{"formula": "Ga₃Mn₄Nb₂C₃", "sg": "Cmcm, orthorhombic", "xc": "DFT (r2SCAN)", "heat of formation [eV/atom]": -0.30}
{"formula": "CaAg₄O₃", "sg": "I2₁3, cubic", "xc": "the learned potential PET-MAD, at its own relaxed structure and not DFT's", "mean atomic volume of the MLFF-optimized structure [Å³ per atom]": 17.81, "MLIP formation energy (MLIP-relaxed structures) [eV/atom]": -0.799, "formation energy with respect to competing phases, with relaxations and energies from the same ML interatomic potential [meV atom⁻¹]": 127}
{"formula": "Re₂ScC₂", "sg": "P3̄m1, trigonal", "case": "along: 0 0 1", "xc": "DFT (r2SCAN)", "ideal tensile strength along the c axis [GPa]": 55.3, "ε at σ_max in tension [%]": 16}
{"formula": "NbLaO₃", "sg": "Pnma, orthorhombic", "xc": "DFT (r2SCAN)", "highest magnetic moment on any atom [Bohr magnetons]": 0.65, "μ_0M [T]": 0.00, "energy of the lowest non-ferromagnetic order relative to the ferromagnetic state [meV per magnetic atom]": -117}
{"formula": "TiCu₂O₅", "sg": "Imma, orthorhombic", "xc": "DFT (r2SCAN)", "heat of formation [eV/atom]": -1.46}
{"formula": "CoCaN (001)", "sg": "P4₂/mmc, tetragonal", "xc": "DFT (r2SCAN)", "remark": "may be polar", "surface energy [J m⁻²]": 1.70}
{"formula": "Mn₃CH", "sg": "C2, monoclinic", "xc": "DFT (r2SCAN)", "highest magnetic moment on any atom [Bohr magnetons]": 2.90, "μ_0M [T]": 0.00, "magnitude of the spin polarization at the Fermi level [%]": 0.00, "energy of the lowest non-ferromagnetic order relative to the ferromagnetic state [meV per magnetic atom]": -19}
{"formula": "HfMn₂Te₄", "sg": "P2/m, monoclinic", "xc": "r²SCAN+rVV10", "highest magnetic moment on any atom [Bohr magnetons]": 4.35, "μ_0M [T]": 0.00, "energy of the lowest non-ferromagnetic order relative to the ferromagnetic state [meV per magnetic atom]": -122}
{"formula": "AuSe3", "sg": "P-1", "xc": "optB86b-vdW", "net spin moment [μB/atom]": 0.00}
{"formula": "Al₃Pt₂Si", "sg": "Pn3̄m, cubic", "xc": "DFT (r2SCAN)", "mean atomic volume [Å³ per atom]": 16.7}
{"formula": "Zn₅MnO₁₁H₆F (112̄0)", "sg": "P3m1, trigonal", "case": "no spin", "xc": "DFT (r2SCAN)", "surface energy [J m⁻²]": 0.35}
{"formula": "Ti₂Hf₂C₃ (101)", "sg": "C2/m, monoclinic", "xc": "DFT (r2SCAN)", "surface energy [J m⁻²]": 2.08}
{"formula": "PbZnO2(OH)2", "sg": "P21/c", "xc": "r²SCAN+rVV10", "net spin moment [μB/atom]": 0.00}
{"formula": "SrCaVWO6", "sg": "P-1", "xc": "hybrid DFT (HSE06)", "highest magnetic moment on any atom [Bohr magnetons]": 2.01, "μ_0M [T]": 0.00, "energy of the lowest non-ferromagnetic order relative to the ferromagnetic state [meV per magnetic atom]": -70}
{"formula": "SnCa₄O₅", "sg": "Pmm2, orthorhombic", "xc": "DFT (r2SCAN)", "mean atomic volume [Å³ per atom]": 15.1}
{"formula": "BC₆N", "sg": "Cc, monoclinic", "case": "no spin", "xc": "DFT (r2SCAN)", "mean atomic volume [Å³ per atom]": 9.3}
{"formula": "NiCoAs", "sg": "Amm2, orthorhombic", "xc": "DFT (r2SCAN)", "mean atomic volume [Å³ per atom]": 12.2}
{"formula": "Mn₃SrO₄", "sg": "Cc, monoclinic", "xc": "r²SCAN+U", "highest magnetic moment on any atom [Bohr magnetons]": 3.99, "μ_0M [T]": 0.00}
{"formula": "InTa3N6", "sg": "Pbcm", "xc": "DFT (r2SCAN)", "net spin moment [μB/atom]": 0.00}
{"formula": "W₄Ta₂Hf", "sg": "P1, triclinic", "xc": "DFT (r2SCAN)", "crystal density [g/cm³]": 17.38, "energy above the convex hull of competing phases [meV atom⁻¹]": 66, "atomisation energy per atom [eV/atom]": 7.80, "Fermi-level density of states [per eV per atom]": 0.62}
{"formula": "WMoMn2", "sg": "Fm-3m", "xc": "DFT (r2SCAN)", "mean atomic volume [Å³ per atom]": 14.0}
{"formula": "Al₄Mn₃WSi₄", "sg": "C2/m, monoclinic", "xc": "DFT (r2SCAN)", "crystal density [g/cm³]": 6.22, "energy above the convex hull of competing phases [meV atom⁻¹]": 57, "atomisation energy per atom [eV/atom]": 4.47, "Fermi-level density of states [per eV per atom]": 0.21}
{"formula": "PdFe₂S₄", "sg": "P4̄m2, tetragonal", "xc": "r²SCAN+rVV10", "crystal density [g/cm³]": 4.77, "energy above the convex hull of competing phases [meV atom⁻¹]": 62, "atomisation energy per atom [eV/atom]": 4.27, "Fermi-level density of states [per eV per atom]": 0.49}
{"formula": "GaV", "sg": "P4/mmm, tetragonal", "xc": "DFT (r2SCAN)", "computed band gap E_g [eV]": 0.00, "expt.": "GaV (phase not stated): band gap = 0 eV (a metal, no gap)"}
{"formula": "Co₄Mo₃MgGe₄", "sg": "P4̄3m, cubic", "xc": "hybrid DFT (HSE06)", "computed band gap E_g [eV]": 0.36}
{"formula": "BiNb₆Sb", "sg": "Fmmm, orthorhombic", "xc": "DFT (r2SCAN)", "mean atomic volume [Å³ per atom]": 19.6}
{"formula": "Sn5Te4", "sg": "P-3m1", "xc": "r²SCAN+rVV10", "heat of formation [eV/atom]": -0.24}
{"formula": "ZnGe₂P₂", "sg": "P1, triclinic", "xc": "r²SCAN+rVV10", "heat of formation [eV/atom]": -0.21}
{"formula": "Zn2InCrS5", "sg": "I4122", "xc": "r²SCAN+rVV10", "net spin moment [μB/atom]": 0.00}
{"formula": "VAlBO₄", "sg": "P4₁22, tetragonal", "xc": "r²SCAN+U", "net spin moment [μB/atom]": 0.00}
{"formula": "Zn₃BaO₄", "sg": "P2₁, monoclinic", "xc": "DFT (r2SCAN)", "heat of formation [eV/atom]": -1.93}
{"formula": "RaZrF6", "sg": "Fm-3m", "xc": "DFT (r2SCAN)", "K_0 [GPa]": 39}